First-principles data

tetragonal Pt₄In (#87), (100) surface plane, d_slab = 6.3 Å
functional: DFT-r2SCAN
remark: doubtful
DOS near E_F (about ±0.2 eV): 0.926 states/eV per atom

tetragonal Y₅Ru₄Ga (#123)
functional: DFT-PBEsol
remark: doubtful
DOS near E_F (about ±0.2 eV): 0.703 states/eV per atom

In4Sn5 (C2/m)
functional: r²SCAN+SOC
DOS near E_F (about ±0.2 eV): 0.444 states/eV per atom

Fe₂Pt₂Ni₅, (100)-cut slab, slab thickness of about 12 Å, indexed in the ordered cell, Ni atoms nearest the surface replaced with Pd
functional: BEEF-vdW
DOS near E_F (about ±0.2 eV): 0.975 states/eV per atom
spin polarization near E_F: -62.53 %
largest single-site spin moment (m_max): 2.880 μB

hexagonal Ba₄IrCuZn₂ (#187), (11-20) surface plane, d_slab = 8.9 Å
functional: GAM
DOS near E_F (about ±0.2 eV): 0.865 states/eV per atom

Nb, (111)-cut slab, ~11 Å thick, outermost Nb replaced by Ti
functional: DFT-PBEsol
DOS near E_F (about ±0.2 eV): 1.394 states/eV per atom

MgLaPdSi2 (I-4m2), (100) surface, 12.5 Å film
functional: DFT-HSE06
remark: doubtful
DOS near E_F (about ±0.2 eV): 0.265 states/eV per atom

GdPdSb2 (P4/nmm), (101) surface, 8.0 Å film
functional: optPBE-vdW
DOS near E_F (about ±0.2 eV): 0.795 states/eV per atom
spin polarization near E_F: -28.13 %
largest single-site spin moment (m_max): 6.716 μB

orthorhombic WPt₅ (#65), (100) surface plane, d_slab = 3.9 Å
functional: HISS
DOS near E_F (about ±0.2 eV): 0.497 states/eV per atom

TiWCu, (100) film, about 8 Å thick (on the ordered crystal's own axes), with Pt for the outermost Cu
functional: N12
DOS near E_F (about ±0.2 eV): 0.928 states/eV per atom

orthorhombic Y₄ZnGa₃ (#44), (100) surface plane, d_slab = 6.0 Å
functional: BEEF-vdW
DOS near E_F (about ±0.2 eV): 1.218 states/eV per atom

tetragonal Zr₄RhGa (#97), (100) surface plane, d_slab = 9.9 Å
functional: DFT-PBEsol
DOS near E_F (about ±0.2 eV): 1.059 states/eV per atom

tetragonal Sc₃Co₂Pd (#123), (110) surface plane, d_slab = 4.4 Å
functional: BEEF-vdW
DOS near E_F (about ±0.2 eV): 0.936 states/eV per atom
spin polarization near E_F: -18.80 %
largest single-site spin moment (m_max): 0.213 μB

tetragonal LaPtRhGe₂ (#129), (100) surface plane, d_slab = 6.4 Å
functional: DFT-HSE06
DOS near E_F (about ±0.2 eV): 0.573 states/eV per atom

HfPt3Pd4 (Immm), (010) surface, 8.0 Å film
functional: TM
DOS near E_F (about ±0.2 eV): 0.918 states/eV per atom

tetragonal Ta₅WMo₄ (#123)
functional: r²SCAN+D3(BJ)
DOS near E_F (about ±0.2 eV): 0.675 states/eV per atom

tetragonal W₃RuIr₂ (#123), (101) surface plane, d_slab = 5.4 Å
functional: DFT-HSE06
DOS near E_F (about ±0.2 eV): 0.584 states/eV per atom

orthorhombic V₉Cu (#65), (010) surface plane, d_slab = 7.9 Å
functional: DFT-HSE06
DOS near E_F (about ±0.2 eV): 0.788 states/eV per atom

monoclinic Pd₂Au₃Sn₂ (#12), (010) surface plane, d_slab = 8.7 Å
functional: WC
remark: doubtful
DOS near E_F (about ±0.2 eV): 0.361 states/eV per atom

tetragonal Lu₂Cu₂In (#127), (100) surface plane, d_slab = 10.9 Å
functional: DFT-r2SCAN
DOS near E_F (about ±0.2 eV): 0.719 states/eV per atom

hexagonal Mg₂NiSi (#194), (11-20) surface plane, d_slab = 6.1 Å
functional: DFT-PBEsol
remark: doubtful
DOS near E_F (about ±0.2 eV): 0.428 states/eV per atom

monoclinic HfSnS₂Te₂ (#10), isolated sheet, 1 monolayer
functional: HSE06+D3(BJ)
DOS near E_F (about ±0.2 eV): 0.099 states/eV per atom

hexagonal Y₂TeSe (#194), (11-20) surface plane, d_slab = 10.2 Å
functional: DFT-HSE06
DOS near E_F (about ±0.2 eV): 0.477 states/eV per atom

cubic RhIn₂ (#225)
functional: HISS
DOS near E_F (about ±0.2 eV): 0.402 states/eV per atom
mean magnitude of the group velocity on the Fermi surface: 11.21 10⁵ m/s